Computed values

With GGA-PBEsol, we obtain for Ag10 Ba1 Ca1 [P6/mmm] a bulk elastic modulus of 77 GPa.
Calculations on PtN2 [Pa-3] with HSE06 hybrid DFT yield a theoretical band gap E_g of 2.46 eV.
Calculations on B6 Gd1 Mg1 Ru1 [P2/m] with r2SCAN meta-GGA yield a heat of formation of -0.44 eV per atom.
Calculations on Al3 C1 Hf3 [Fd-3m] with r2SCAN meta-GGA yield a bulk elastic modulus of 144 GPa.
Calculations on Al1 Ge6 Li1 [P-1] (temperature: 900, bands: hse06, carriers: holes, doping: 19) with perturbation theory (r²SCAN) yield an AMSET input high-frequency relative permittivity of 18.1.
Calculations on Ga1 In4 Ru20 Sc15 [I4/m] with r2SCAN meta-GGA yield a volume per atom of 16.1 Å^3/atom.
With r2SCAN meta-GGA, we obtain for As4 Si11(100) [F-43m] a γ_surf of 1.20 J m-2.
With r2SCAN meta-GGA, we obtain for the (101) surface of ZnAlGeN3 [C222] an IP of 5.80 eV.
With r2SCAN meta-GGA, we obtain for P9 V5 [Cm] a heat of formation of -0.68 eV per atom.
With r2SCAN meta-GGA, we obtain for La2 O2 Zn1 [I4/mmm] a magnetization M of 0.00 μB per atom.
Calculations on Bi4 Mo1 O12 W1 [P2_1] with r2SCAN meta-GGA yield a magnetization M of 0.00 μB per atom.
With r2SCAN meta-GGA, we obtain for Co6 Nb1 Ta1(111) [Fm-3m] a γ_surf of 2.53 J m-2.
With r2SCAN meta-GGA, we obtain for Au2 K1 Na2 [P4_2/mnm] an electrical resistivity of a square nanowire 8 nm wide at 300 K (r2SCAN) of 20.5 μΩ cm.
With r2SCAN meta-GGA, we obtain for Ir1 Si1 V6 [Pm-3] a volume per atom of 13.1 Å^3/atom.
With r2SCAN meta-GGA, we obtain for Ni3ZnN [P63/mmc] a mass per unit volume of 8.14 g/cm³, an E_hull (compound itself excluded from the hull) of 83 meV/atom, a crystal binding energy relative to isolated atoms of 4.13 eV per atom and a Fermi-level density of states of 0.61 per eV per atom.
Calculations on Ge2 Pt1 S2(21-31) [R-3] with r²SCAN+rVV10 yield a γ_surf of 0.99 J m-2.
With Meep, on r²SCAN with the gap of HSE06, we obtain for BaSr2PN [P63/mmc] an extinction ratio of the wire grid at 248 nm of 30.8 dB and a TM transmittance of the wire-grid polarizer at 248 nm of 45 %.
With r2SCAN meta-GGA, we obtain for Pd1 Rh2 Si1 [Pnma] a magnetization M of 0.00 μB per atom.
With r²SCAN+rVV10, we obtain for Ba1 C2 [C2/m] a mass per unit volume of 3.91 g/cm³ and a crystal binding energy relative to isolated atoms of 5.97 eV per atom. In experiments on Ba1 C2 (I4/mmm), the density is 3.9 g/cm³ (X-ray density).
Calculations on BaCu2SnTe2Se2 [P3121] (temperature: 300) with r²SCAN+rVV10 yield a c-axis κ_lat at 300 K from first-principles Boltzmann transport (r²SCAN) of 0.95 W/(m·K).
With r2SCAN meta-GGA, we obtain for Pt2Bi3Sb [R-3] a magnetization M of 0.00 μB per atom.
Calculations on Sc1 Se2 Y1 [R-3m] with r2SCAN meta-GGA yield a mass per unit volume of 5.48 g/cm³, an E_hull (compound itself excluded from the hull) of 24 meV/atom and a Fermi-level density of states of 0.55 per eV per atom.
Calculations on Ag3 Na1 Se6 Ti2 [P31m] with r²SCAN+rVV10 yield a mass per unit volume of 5.56 g/cm³, an E_hull (compound itself excluded from the hull) of 68 meV/atom and a crystal binding energy relative to isolated atoms of 3.86 eV per atom.
Calculations on Sr2TiTaO6 [Fm-3m] with r2SCAN meta-GGA yield a √⟨v_F²⟩ of 5.18 10⁵ m/s.